Calculated properties

Task: estimate the r²SCAN result for Fe5Co2Al7 (C2/m).
Answer: energy of formation -0.3 eV/atom

Q: What does r²SCAN give for monoclinic ScGeBO5 (P2_1/c)?
A: The energy of formation is -2.7 eV/atom.

Task: estimate the r2SCAN+U result for trigonal Ni2WO6 (P-3).
Answer: volume 13 Å³/atom

Task: estimate the HSE06+D3 result for tetragonal ZnGa(CN2)N (P-42_1m).
Answer: volume 12 Å³/atom

Q: What does r2SCAN+rVV10 give for monoclinic Co2Zn3Sb4 (P2_1)?
A: The density is 7.95 g/cm³, the energy above competing phases is 119 meV/atom, the cohesive energy is 2.91 eV/atom and the states at Fermi level is 0.19 per eV per atom.

Q: What does r²SCAN give for monoclinic VCrCo2Si2 (P2_1/m)?
A: The shear modulus is 116 GPa and the Young's modulus is 286 GPa.

Task: estimate the r²SCAN result for orthorhombic HfRu5Cu2 (Pma2).
Answer: energy of formation -0.1 eV/atom

Task: estimate the HSE06 with spin-orbit coupling result for orthorhombic Cs3Au3Bi2 (Cmce).
Answer: share of Rashba's pattern in the conduction edge's spins in HSE06 0.00 %, valley splitting of the valence edge in HSE06 0.000 meV and excess of the least direct gap over the band gap with spin-orbit coupling in HSE06 0.00 eV

Task: estimate the r²SCAN result for Re2BeSi3 (Amm2).
Answer: energy of formation -0.4 eV/atom

Q: What does r²SCAN give for the (210) surface of WGe2 (Pnma)?
A: The work function is 4.6 eV.

Q: What does r2SCAN+rVV10 give for triclinic Te2S3 (P1)?
A: The energy of formation is 0.0 eV/atom.

Task: estimate the r²SCAN result for rhombohedral Sr5Ni2Pd11 (R-3m).
Answer: volume 19 Å³/atom

Q: What does r²SCAN give for monoclinic Ga6B (C2/m)?
A: The energy of formation is 0.0 eV/atom.

Q: What does r²SCAN give for cubic Zr3Mn2GaN (Fd-3m)?
A: The energy of formation is -0.8 eV/atom.

Task: estimate the r²SCAN result for trigonal Zr3Cd2B4 (P-3m1).
Answer: net moment 0.0 μB/atom

Q: What does diffusion Monte Carlo on cohesion (with LDA's fixed nodes, against r2SCAN) give for orthorhombic silicon tetrachloride (Pbcn)?
A: The correction by diffusion Monte Carlo to the cohesive energy is 0.10 eV per atom.

Task: estimate the r2SCAN+rVV10 result for tetragonal Ag2Bi2O3 (P4/nmm).
Answer: theoretical band gap 0.0 eV

Task: estimate the r2SCAN+rVV10 result for hexagonal Mn3Se2S (P6_3/mmc).
Answer: density 5.30 g/cm³, energy above competing phases 10 meV/atom and cohesive energy 4.12 eV/atom

Task: estimate the r²SCAN result for monoclinic BaMoS3 (Pm).
Answer: net moment 0.0 μB/atom

Task: estimate the r²SCAN result for orthorhombic silver iron sulfide (Pna2_1).
Answer: bulk modulus 66 GPa

Task: estimate the r²SCAN result for MgInGaO4 (R3m).
Answer: volume 12 Å³/atom

Task: estimate the r²SCAN result for Cu3Zn2O5 (P1).
Answer: volume 11 Å³/atom

Q: What does r²SCAN give for tetragonal Fe3RhAl4 (I4/mmm)?
A: The shear modulus is 74 GPa and the Young's modulus is 187 GPa.

Task: estimate the r2SCAN+rVV10 result for rhombohedral ScZr2N3I2 (R3m).
Answer: net moment 0.0 μB/atom